Calculated properties

rev-vdW-DF2 predicts that interstitial nitrogen just below the rhodium (100) surface (N: 1.7 at./nm², strongest-binding site 2.15–4.3 Å deep) (remark: this method missed its lab check on pure metals) has an E_abs(N) vs. NH3(g) − 3/2 H2(g) (exothermic if < 0) of 2.39 eV and an energy referenced to nitrogen adsorbed on the surface of 2.14 eV.